Computed values

Y vacancy in orthorhombic LaYO3 (Pnma) (in the growth that favours it most) was studied in r2SCAN with HSE06 band edges, where its formation energy E$_{f}$ of the defect with charge +3 for a Fermi level at the top of the valence band equals 2.58 eV, its formation energy E$_{f}$ of the defect with charge +2 for a Fermi level at the top of the valence band equals 3.34 eV, its formation energy E$_{f}$ of the defect with charge +1 for a Fermi level at the top of the valence band equals 4.25 eV, its formation energy E$_{f}$ of the defect with charge 0 for a Fermi level at the top of the valence band equals 5.60 eV, its formation energy E$_{f}$ of the defect with charge -1 for a Fermi level at the top of the valence band equals 6.99 eV and its formation energy E$_{f}$ of the defect with charge -3 for a Fermi level at the top of the valence band equals 9.29 eV.
193Ir Mössbauer spectroscopy of Y$_{6}$IrTe$_{2}$ (P$\bar{6}$2m, #189) was studied in r2SCAN+rVV10, where its QS(Ir) equals 3.88 mm/s, its main component V$_{zz}$ of the EFG tensor at Ir equals 25.1 ×10²¹ V/m² and its electric field gradient asymmetry η at the iridium nucleus equals 0.00.